Pm-3m LaPb$_{3}$(111) on top of Fd-3m Ge(111) was studied in r2SCAN+rVV10, where its smallest cross-interface atomic separation equals 2.85 angstrom and its interfacial dipole equals -1.29 eV. Pnma Co$_{2}$Si(001) on top of P6$_{3}$mc AlN(11-20) was studied in r2SCAN+rVV10, where its smallest cross-interface atomic separation equals 1.82 angstrom and its interfacial dipole equals 0.69 eV. Fm-3m Ag(100) on top of 4H SiC(10-10) was studied in r2SCAN+rVV10, where its smallest cross-interface atomic separation equals 2.19 angstrom and its interfacial dipole equals -0.85 eV. Within r2SCAN+rVV10, Pnma TiSi(001) on Immm RbO(011) is found to have a smallest cross-interface atomic separation of 1.86 angstrom and an interfacial dipole of 3.89 eV. Pm-3m FeCo(110) on top of C2/m Y$_{2}$Si$_{2}$O$_{7}$(110) was studied in r2SCAN+rVV10, where its smallest cross-interface atomic separation equals 2.02 angstrom and its interfacial dipole equals 1.61 eV. R3m BaTiO$_{3}$(11-20) on top of P4$_{1}$2$_{1}$2 SiO$_{2}$(100) was studied in r2SCAN+rVV10, where its smallest cross-interface atomic separation equals 1.61 angstrom. P6$_{3}$/mmc MnSb(10-11) on top of P-42$_{1}$m BaS$_{3}$(100) was studied in r2SCAN+rVV10, where its smallest cross-interface atomic separation equals 2.30 angstrom and its interfacial dipole equals -0.81 eV. Within r2SCAN+rVV10, Pm-3m HoRh(110) on P42/mnm SnO2(110) is found to have a smallest cross-interface atomic separation of 2.00 angstrom and an interfacial dipole of -2.04 eV. I4/mmm Mn$_{3}$Ga(001) on top of F-43m AlSb(100) was studied in r2SCAN+rVV10, where its smallest cross-interface atomic separation equals 2.51 angstrom and its interfacial dipole equals -0.26 eV. C2/m TiO(001) on R-3c InF3(01-12) was studied in r2SCAN+rVV10, where its smallest cross-interface atomic separation equals 1.93 angstrom and its interfacial dipole equals -1.18 eV. Within r2SCAN+rVV10, Pmmn RuB$_{2}$(100) on top of P6$_{3}$/mmc BN(0001) is found to have a smallest cross-interface atomic separation of 3.20 angstrom and an interfacial dipole of 0.87 eV. Fm-3m Au(111) on top of P-3m1 CaMg$_{2}$N$_{2}$(0001) was studied in r2SCAN+rVV10, where its smallest cross-interface atomic separation equals 2.67 angstrom and its interfacial dipole equals 2.03 eV. Within r2SCAN+rVV10, I4$_{1}$/amd Mo$_{2}$N(100) on top of Fm-3m BaF$_{2}$(111) is found to have a smallest cross-interface atomic separation of 2.28 angstrom and an interfacial dipole of 1.71 eV. Fd-3m ScNi$_{2}$(100) on top of P4$_{1}$2$_{1}$2 TeO$_{2}$(100) was studied in r2SCAN+rVV10, where its smallest cross-interface atomic separation equals 1.85 angstrom and its interfacial dipole equals -1.24 eV. Within r2SCAN+rVV10, Im-3m K(110) on top of P6$_{3}$/mmc MoS$_{2}$(0001) is found to have a smallest cross-interface atomic separation of 3.05 angstrom and an interfacial dipole of -2.29 eV. Within r2SCAN+rVV10, Fm-3m Ag(100) on top of Cmcm DyCl$_{3}$(010) is found to have a smallest cross-interface atomic separation of 2.84 angstrom and an interfacial dipole of 0.46 eV. Within r2SCAN+rVV10, P6222 NbGe2(10-10) on Pnma LaYO3(100) is found to have a smallest cross-interface atomic separation of 1.95 angstrom and an interfacial dipole of 1.13 eV. I-4 Zr3Te(100) on F-43m TiCoSb(100) was studied in r2SCAN+rVV10, where its smallest cross-interface atomic separation equals 2.50 angstrom and its interfacial dipole equals -0.32 eV. Fm-3m Ca(100) on top of F-43m NbRuSb(100) was studied in r2SCAN+rVV10, where its smallest cross-interface atomic separation equals 3.05 angstrom and its interfacial dipole equals -0.99 eV. Within r2SCAN+rVV10, Cmc2$_{1}$ SrBi$_{2}$Ta$_{2}$O$_{9}$(100) on top of F-43m GaAs(100) is found to have a smallest cross-interface atomic separation of 1.89 angstrom and an interfacial dipole of 0.27 eV. Cmcm CaTi$_{2}$O$_{4}$(001) on top of P6$_{3}$mc AlN(10-10) was studied in r2SCAN+rVV10, where its smallest cross-interface atomic separation equals 1.82 angstrom and its interfacial dipole equals -0.59 eV. Within r2SCAN+rVV10, Pm-3m BaNbO3(100) on I-42m Cu2ZnSiTe4(001) is found to have a smallest cross-interface atomic separation of 1.93 angstrom and an interfacial dipole of -1.23 eV. I4/mmm WSi2(001) on P21 HfZrO4(001) [ferroelectric hafnia (100)] was studied in r2SCAN+rVV10, where its smallest cross-interface atomic separation equals 1.69 angstrom and its interfacial dipole equals 0.32 eV. Within r2SCAN+rVV10, Pm-3m LaZn(110) on I-42d CaGeN2(110) is found to have a smallest cross-interface atomic separation of 2.01 angstrom and an interfacial dipole of 0.13 eV.